Calculated properties

r2SCAN+rVV10 run on F-43m ZnS(110) on F-43m GaP(110) finished: band offset VBM(ZnS) − VBM(GaP) = -0.89 eV; vs experimental value: the interface of ZnS with GaP: valence band offset 0.83 eV (GaP's edge is the higher)
dielectric-dependent PBE0 run on amorphous Sc0.6Al0.4O1.5 on 4H-SiC (remark: a learned potential made the glass) finished: calculated insulator band gap = 6.452 eV
r2SCAN+rVV10 with HSE06 band edges run on F-43m GaN(110) on Pnma YF3(010) finished: band offset VBM(GaN) − VBM(YF₃) = 4.59 eV, band offset CBM(GaN) − CBM(YF₃) = -2.72 eV
r2SCAN+rVV10 run on Cu₃AsS₄(010) (Pmn2₁)/Si₃N₄(10-10) (P6₃/m) stack finished: work of separation = 1.36 J/m^2, d_min (film–substrate) = 1.70 Å, dipole potential step across the interface = -0.51 eV
r2SCAN run on Be₀.₇Nb₀.₃O₁.₄₅/Si insulator-semiconductor interface (remark: a learned potential made the glass; this method failed its lab check) finished: volumetric mass density of the gate dielectric = 3.226 g cm⁻³, optical permittivity of the dielectric = 3.218
r2SCAN+rVV10 run on BN(0001) (P6₃/mmc)/Co(0001) (P6₃/mmc) stack (remark: this method missed its lab check) finished: film material's bulk k-value (static, out-of-plane) = 3.34, clamped-ion bulk permittivity of the film material in the film thickness direction = 2.77
r2SCAN with HSE06 band edges run on Ti₃Ba electrode on HfO₂ (remark: a learned potential made the glass; doubtful) finished: hole barrier height = 4.576 eV
r2SCAN run on Sb₃Tl electrode on SiO₂ (remark: a learned potential made the glass) finished: eWF = 3.929 eV, work function of the metal surface exposed by separating the interface = 3.773 eV, work per unit area to separate the interface without relaxation = 0.141 J/m^2
r2SCAN with HSE06 band edges run on Co₃Zr electrode on ZrO₂ (remark: a learned potential made the glass; doubtful) finished: hole barrier height = 3.897 eV
r2SCAN with HSE06 band edges run on β-Ga₂O₃(001) covered by TiAl₃ (remark: this method failed its lab check) finished: electron barrier height = -0.03 eV, hole barrier height = 4.22 eV
HSE06 + spin-orbit coupling run on junction between GaSb and InAsP (P fraction 0.25), (001) orientation, at the in-plane lattice constant of GaSb finished: band offset CBM(InAs₀.₇₅P₀.₂₅) − CBM(GaSb) = -0.756 eV, band offset VBM(GaSb) − VBM(InAs₀.₇₅P₀.₂₅) = 0.602 eV, calculated energy gap of GaSb = 0.589 eV, calculated energy gap of InAs₀.₇₅P₀.₂₅ = 0.435 eV
HSE06 + spin-orbit coupling run on junction between AlGaAs (Al fraction 0.75) and Ge, (110) orientation, at the in-plane lattice constant of GaAs finished: band offset VBM(Al₀.₇₅Ga₀.₂₅As) − VBM(Ge) = -1.092 eV, calculated energy gap of Al₀.₇₅Ga₀.₂₅As = 1.954 eV, calculated energy gap of Ge = 0.711 eV
r2SCAN+rVV10 run on BaGeF₆(11-20) (R-3m)/MgCl₂(0001) (P-3m1) stack finished: work of separation = 0.17 J/m^2, d_min (film–substrate) = 2.96 Å, dipole potential step across the interface = 0.16 eV
r2SCAN+rVV10 with HSE06 band edges run on I4/mmm Pa(110) on Fddd SrN6(001) (remark: this method failed a lab check: a barrier's change between two metals on one substrate) finished: electron barrier height = 1.03 eV, hole barrier height = 3.88 eV
HSE06 run on Si→P substitution at the NiSi(212)/Si(001) junction interface, 1.69×10¹⁴ atoms/cm² (remark: a nearly equal site gives another shift; an idealized interface; the same calculation in r2SCAN failed its lab check) finished: ΔΦBn (doped − undoped) = -0.18 eV
r2SCAN+rVV10 with HSE06 band edges run on RbO(001) (Immm)/Bi₂O₂Se(103) (I4/mmm) stack finished: band offset VBM(RbO) − VBM(Bi₂O₂Se) = 0.70 eV
r2SCAN+rVV10 run on film of Nb(110) on BaO-terminated cubic perovskite-structured BaTiO₃(001) (remark: the interface didn't stay intact) finished: equilibrium interface separation deq = 2.30 Å
r2SCAN+rVV10 run on TiO₂(100) (P4₂/mnm)/WC(10-10) (P-6m2) stack (remark: this method missed its lab check) finished: optical dielectric constant of the film along the surface normal = 6.54
r2SCAN+rVV10 run on LiTl(100) (Pm-3m)/GeO₂(10-11) (P3₁21) stack (remark: this method failed a lab check: work of separation) finished: work of separation = 2.44 J/m^2
HSE06 + spin-orbit coupling run on junction between AlGaAs (Al fraction 0.75) and GaAsSb (Sb fraction 0.0625), (001) orientation, at the in-plane lattice constant of GaAs finished: band offset CBM(GaAs₀.₉₃₇₅Sb₀.₀₆₂₅) − CBM(Al₀.₇₅Ga₀.₂₅As) = -0.277 eV, band offset VBM(Al₀.₇₅Ga₀.₂₅As) − VBM(GaAs₀.₉₃₇₅Sb₀.₀₆₂₅) = -0.550 eV, calculated energy gap of Al₀.₇₅Ga₀.₂₅As = 1.961 eV, calculated energy gap of GaAs₀.₉₃₇₅Sb₀.₀₆₂₅ = 1.133 eV
HSE06 run on B substituting for Si at the NiSi(001)/Si(001) interface, 1.12×10¹⁴ atoms/cm² (remark: another sort of site lies lower; the contact is strongly strained; an idealized interface; the same calculation in r2SCAN failed its lab check) finished: energy change on moving the impurity from the main interface site to a substitutional site in the silicon interior = 1.08 eV, energy at the substitutional site in the third Si atomic layer relative to the main interface site = 0.58 eV, energy of the interstitial configuration at the interface, measured from the primary interface site = -0.02 eV, ΔE vs. main interface site (Si site, atomic layer 1 of Si) = 0.00 eV, energy at the Si site in bulk NiSi relative to the main interface site = 1.68 eV
r2SCAN+rVV10 with HSE06 band edges run on YCuO₂(11-20) (P6₃/mmc)/Sr₂In₂O₅(100) (Ima2) stack finished: band offset VBM(YCuO₂) − VBM(Sr₂In₂O₅) = -0.35 eV, band offset CBM(YCuO₂) − CBM(Sr₂In₂O₅) = 1.28 eV
r2SCAN+rVV10 with HSE06 band edges run on BN(110) (F-43m)/Y₂O₃(110) (Ia-3) stack finished: band offset VBM(BN) − VBM(Y₂O₃) = 1.14 eV, band offset CBM(BN) − CBM(Y₂O₃) = 1.25 eV
r2SCAN+rVV10 with HSE06 band edges run on Fm-3m CaSe(100) on I-42d AgInSe2(101) finished: band offset VBM(CaSe) − VBM(AgInSe₂) = -0.09 eV, band offset CBM(CaSe) − CBM(AgInSe₂) = 1.87 eV
a dielectric-dependent hybrid + spin-orbit coupling run on junction between LaScO₃ and K₀.₅Na₀.₅NbO₃, (001) orientation, at the in-plane lattice constant of CaZrO₃ (remark: this method failed a lab check: barrier for electrons) finished: band offset CBM(K₀.₅Na₀.₅NbO₃) − CBM(LaScO₃) = -3.084 eV
r2SCAN+rVV10 run on I4/mcm Mo5Si3(110) on P63/mmc GaSe(0001) (remark: this method failed a lab check: work of separation) finished: work of separation = 0.73 J/m^2
r2SCAN+rVV10 run on AlP(100) (F-43m)/SrMoO₄(001) (I4₁/a) stack finished: work of separation = 1.52 J/m^2, d_min (film–substrate) = 1.84 Å, dipole potential step across the interface = 1.69 eV
r2SCAN+rVV10 run on I-42d CuInS2(110) on P21/m HfSe3(001) finished: work of separation = 0.39 J/m^2, d_min (film–substrate) = 2.86 Å, dipole potential step across the interface = -0.11 eV
r2SCAN run on GaP(001) covered by Ru₂Si finished: interfacial energy γ = 0.68 J/m^2
r2SCAN+rVV10 run on R-3m Sb2Te3(0001) on R-3 ZnPtF6(01-12) finished: work of separation = 0.32 J/m^2, d_min (film–substrate) = 2.87 Å, dipole potential step across the interface = -1.86 eV
r2SCAN+rVV10 run on P63/mmc MoTe2(0001) on R-3m NaYS2(0001) finished: work of separation = 0.27 J/m^2, d_min (film–substrate) = 3.08 Å, dipole potential step across the interface = 0.69 eV
r2SCAN run on 6H-SiC(0001) covered by TiGa₃ finished: interfacial energy γ = 1.58 J/m^2